Er<sub>2</sub>Ti<sub>2</sub>O<sub>5</sub>S<sub>2</sub> (I4/mmm, tetragonal) was studied in r²SCAN, where its lattice contribution to the thermal conductivity at room temperature, maximized over direction (Boltzmann equation, r2SCAN functional) equals 7.64 W/(m·K).
Nd2Pt2O7 (Fd-3m) was studied in r²SCAN, where its lattice contribution to the thermal conductivity at room temperature, maximized over direction (Boltzmann equation, r2SCAN functional) equals 14.77 W/(m·K).
Within r2SCAN+rVV10, Al2CS (I-42d) is found to have a lattice contribution to the thermal conductivity at room temperature, maximized over direction (Boltzmann equation, r2SCAN functional) of 70.84 W/(m·K).
Zn2OS (I-42d) was studied in r²SCAN, where its lattice contribution to the thermal conductivity at room temperature, maximized over direction (Boltzmann equation, r2SCAN functional) equals 22.01 W/(m·K).
Sm<sub>6</sub>Ge<sub>3</sub>Se<sub>14</sub> (P3, trigonal) was studied in r2SCAN+rVV10, where its lattice contribution to the thermal conductivity at room temperature, maximized over direction (Boltzmann equation, r2SCAN functional) equals 1.27 W/(m·K).
Li<sub>2</sub>BaGeSe<sub>4</sub> (I-42m, tetragonal) was studied in r²SCAN, where its lattice contribution to the thermal conductivity at room temperature, maximized over direction (Boltzmann equation, r2SCAN functional) equals 2.42 W/(m·K).
Within r²SCAN, CdSc2S4 (Fd-3m) is found to have a lattice contribution to the thermal conductivity at room temperature, maximized over direction (Boltzmann equation, r2SCAN functional) of 6.74 W/(m·K) and a lattice thermal conductivity enhancement on isotopic purification at room temperature (r2SCAN) of 0.77 %.
Within r2SCAN+rVV10, YTeBr (Pmmn) is found to have a lattice contribution to the thermal conductivity at room temperature, maximized over direction (Boltzmann equation, r2SCAN functional) of 6.00 W/(m·K).
CuSe<sub>3</sub>Br (Pmna, orthorhombic) was studied in r2SCAN+rVV10, where its lattice contribution to the thermal conductivity at room temperature, maximized over direction (Boltzmann equation, r2SCAN functional) equals 1.38 W/(m·K).
Within r²SCAN, Ca<sub>8</sub>Ga<sub>8</sub>O<sub>19</sub> (Cm, monoclinic) is found to have a lattice contribution to the thermal conductivity at room temperature, maximized over direction (Boltzmann equation, r2SCAN functional) of 2.49 W/(m·K).
InAsSe (Pnma, orthorhombic) was studied in r2SCAN+rVV10, where its lattice contribution to the thermal conductivity at room temperature, maximized over direction (Boltzmann equation, r2SCAN functional) equals 10.78 W/(m·K).
AgInTe2 (I-42d) was studied in r2SCAN+rVV10, where its lattice contribution to the thermal conductivity at room temperature, maximized over direction (Boltzmann equation, r2SCAN functional) equals 1.69 W/(m·K).
GeSeS (I2<sub>1</sub>2<sub>1</sub>2<sub>1</sub>, orthorhombic) (temperature: 300) was studied in r²SCAN, where its lattice contribution to the thermal conductivity at room temperature, maximized over direction (Boltzmann equation, r2SCAN functional) equals 5.74 W/(m·K), its r2SCAN-BTE orientationally averaged lattice thermal conductivity at room temperature in the isotopically pure limit equals 4.74 W/(m·K), its 4ph scattering rate Γ<sub>4ph</sub> normalised by the total rate for heat-carrying modes at room temperature (BTE with r2SCAN force constants) equals 16.5 %, its phonon mean free path at 50% cumulative lattice thermal conductivity at room temperature (BTE, r2SCAN) equals 33.2 nm, its BTE-calculated LTC along the a axis at room temperature using r2SCAN equals 3.99 W/(m·K) and its r2SCAN lattice thermal conductivity κ<sub>L</sub> in the b direction at room temperature from the phonon Boltzmann equation equals 4.05 W/(m·K).
Within r²SCAN, Zn<sub>4</sub>SeS<sub>3</sub> (I-42m, tetragonal) (temperature: 300) is found to have a lattice contribution to the thermal conductivity at room temperature, maximized over direction (Boltzmann equation, r2SCAN functional) of 23.54 W/(m·K), a r2SCAN-BTE orientationally averaged lattice thermal conductivity at room temperature in the isotopically pure limit of 24.00 W/(m·K), a 4ph scattering rate Γ<sub>4ph</sub> normalised by the total rate for heat-carrying modes at room temperature (BTE with r2SCAN force constants) of 16.2 %, a phonon mean free path at 50% cumulative lattice thermal conductivity at room temperature (BTE, r2SCAN) of 253.4 nm, a BTE-calculated LTC along the a axis at room temperature using r2SCAN of 22.09 W/(m·K) and a r2SCAN lattice thermal conductivity κ<sub>L</sub> in the b direction at room temperature from the phonon Boltzmann equation of 22.09 W/(m·K).
Within r²SCAN, Lu<sub>4</sub>Zr<sub>3</sub>O<sub>12</sub> (P-1, triclinic) is found to have a lattice contribution to the thermal conductivity at room temperature, maximized over direction (Boltzmann equation, r2SCAN functional) of 5.63 W/(m·K).
Within r²SCAN, LiAlSi (F-43m) is found to have a lattice contribution to the thermal conductivity at room temperature, maximized over direction (Boltzmann equation, r2SCAN functional) of 4.58 W/(m·K).